Calculated properties

Formula & Space group & Case & Functional & Remark & Result \\
\hline
Ir2PtNiSi4 & Pm, No. 6 & -2% biaxial strain in the (100) plane & SevenNet-0 (machine-learned potential) & - & strain energy 8.480 meV atom⁻¹; mean in-plane normal stress in the tension-positive convention -4.680 GPa \\
Ti2NbTa2C5 & R3m & -1.5% biaxial strain in the (0001) plane, other dimensions held & PET-MAD-S 1.6 (machine-learned potential) & - & strain energy 8.980 meV atom⁻¹; mean in-plane normal stress in the tension-positive convention -9.155 GPa \\
hcp aluminium & P6_3/mmc, No. 194 & -2.4% biaxial strain in the (0001) plane, other dimensions held & DFT-PBE & doubtful & strain energy 13.50 meV atom⁻¹ \\
SrRuO3 & I4/mcm & +2% uniaxial strain along [110] & CHGNet 0.3.0 (machine-learned potential) & - & strain energy 2.193 meV atom⁻¹; uniaxial stress (tension positive) 2.771 GPa \\
ordered Ga0.5Al0.5As0.5Sb0.5 & P3m1, No. 156 & -1% biaxial strain in the (0001) plane & PBE+D3(BJ) & - & strain energy 2.386 meV atom⁻¹; mean in-plane normal stress in the tension-positive convention -1.459 GPa \\
AuBiNb2O6 & Pmm2, No. 25 & -1.5% biaxial strain in the (100) plane & PET-MAD-S 1.6 (machine-learned potential) & - & strain energy 2.621 meV atom⁻¹; mean in-plane normal stress in the tension-positive convention -2.136 GPa \\
strontium hafnium oxide & Imma, No. 74 & +3% biaxial strain in the (001) plane & DFT-PBE & - & strain energy 20.78 meV atom⁻¹; mean in-plane normal stress in the tension-positive convention 7.721 GPa \\
EuAl2Si2 & P-3m1, No. 164 & +1% uniaxial strain along [0001] & PET-OMat-S (machine-learned potential) & - & strain energy 0.523 meV atom⁻¹; uniaxial stress (tension positive) 0.687 GPa \\
CuGaW2O8 & P2, No. 3 & +1.5% biaxial strain in the (010) plane, other dimensions held & DFT-PBE & - & strain energy 4.952 meV atom⁻¹; mean in-plane normal stress in the tension-positive convention 5.054 GPa \\
ordered GaSe0.5S0.5 & - & 2D slab, +3% biaxial strain in its plane & PET-OMAD-S+D3(BJ) (machine-learned potential) & - & strain energy 14.76 meV atom⁻¹; mean in-plane stress (σxx + σyy)/2 (negative in compression) 2.614 N/m \\
ordered GaP0.5Sb0.5 & R3m, No. 160 & -2.4% biaxial strain in the (11-20) plane & DFT-PBE & - & strain energy 11.94 meV atom⁻¹; mean in-plane normal stress in the tension-positive convention -3.117 GPa \\
MgCd5Se3Te3 & P3m1, No. 156 & +1% uniaxial strain along [0001] & DFT-PBEsol & - & strain energy 0.462 meV atom⁻¹; uniaxial stress (tension positive) 0.536 GPa \\
hexagonal lanthanum(III) oxide & P-3m1, No. 164 & +0.75% uniaxial strain along [1-100] & DFT (LDA) & - & strain energy 0.284 meV atom⁻¹; uniaxial stress (tension positive) 0.770 GPa \\
demicheleite-(Br) (bismuth sulfide bromide) & Pnma, No. 62 & +2% biaxial strain in the (010) plane, other dimensions held & PET-MAD-S 1.6+D3(BJ) (machine-learned potential) & - & strain energy 2.954 meV atom⁻¹; mean in-plane normal stress in the tension-positive convention 0.818 GPa \\
SrPbTi2O6 & I-42m, No. 121 & +1% biaxial strain in the (001) plane, other dimensions held & PET-OMAD-S (machine-learned potential) & - & strain energy 2.679 meV atom⁻¹; mean in-plane normal stress in the tension-positive convention 3.639 GPa \\
CdMg3O4 & Cm & +3.6% shear strain between [010] and [001] & MACE-MPA-0 (machine-learned potential) & - & strain energy 1.724 meV atom⁻¹; shear stress 1.170 GPa \\